DFT results

MgHg2ZnSe4 [No. 121] was studied in PET-OMat-S (machine-learned potential), where its formation energy from the elements equals -0.57 eV/atom.

Within r2SCAN, ScCu2Si [No. 63] is found to have a cell volume per atom of 14.5 Å³ per atom.

Within PET-OMAD-S (machine-learned potential), a B_Si center in wurtz-stannite Cu2CdSiSe4 (substitution level 1/4) is found to have a substitution energy E_sub of 0.97 eV.

KLa2MnO5 [No. 71] was studied in r2SCAN, where its net magnetization equals 0.44 μB/atom.

Within r2SCAN, an O_i⁰ center in NaCaLuH6 [No. 174] (relative to the pure elements, supercell of 54 atoms) is found to have a formation energy E_f of -3.68 eV.

Within r2SCAN, B3P2As [P3m1] is found to have a formation energy from the elements of -0.35 eV/atom.

Within PBEsol+DMFT, VMo4Si10 [No. 139] is found to have a largest screened d-shell local moment in the paramagnetic phase of 0.197 μ_B and a maximum instantaneous local moment of a d shell of 1.817 μ_B.

IrNi3Se8 [No. 164] was studied in HSE06+D3(BJ), where its density of states within about 0.4 eV of the Fermi energy equals 0.238 states/eV per atom.

A thin (100)-oriented layer of HfNb2Si2 (about 10 Å thick, orientation given in the ordered crystal's axes, with zirconium in place of the outermost niobium) was studied in PBEsol, where its average nearest-neighbor distance ⟨d_NN⟩ equals 2.559 angstrom, its vertical distance between the top and bottom atoms equals 9.152 angstrom and its distance from a substituted site to the nearest host atom in the film equals 2.674 angstrom.

Within HSE06, a (001)-oriented Rb2SrSnTe4 surface [No. 121] (film 11.9 angstroms in thickness) is found to have an ionization energy of 5.50 eV.

Within HSE03, a thin (110)-oriented layer of Ti3WIr2 (around 9 Å thick, {110} surface in the parent cubic setting) is found to have a density of states within about 0.2 eV of the Fermi energy of 0.700 states/eV per atom.

Within HISS, a C_i⁰ center in TaRu3Si2 [No. 123] (supercell of 24 atoms) is found to have a density of states within about 0.4 eV of the Fermi energy of 0.231 states/eV per atom.

Measurements on undoped AgAlTe2 (chalcopyrite, I-42d) find a band gap of 2.2 eV. Within r²SCAN0, an As_Ag center in chalcopyrite AgAlTe2 (substitution level 1/8) is found to have a theoretical maximum gap around the Fermi energy of 2.481 eV and a theoretical E_gap (HOMO-LUMO) of 2.481 eV.

Ta substituting for Sn in δ-AuSn [P63/mmc] (1 in 16) was studied in r²SCAN+SOC (remark: doubtful), where its substitution energy E_sub equals 2.15 eV.

a (100)-oriented Zr3Se2 surface [No. 139] (film 5.5 angstroms in thickness) was studied in r2SCAN (remark: doubtful), where its density of states within about 0.2 eV of the Fermi energy equals 0.714 states/eV per atom.

a (010)-oriented Sc2MnNiO6 surface [No. 14] (film 10.7 angstroms in thickness) was studied in PBEsol+DMFT (remark: not the ground state), where its largest screened d-shell local moment in the paramagnetic phase equals 2.930 μ_B and its maximum instantaneous local moment of a d shell equals 3.122 μ_B.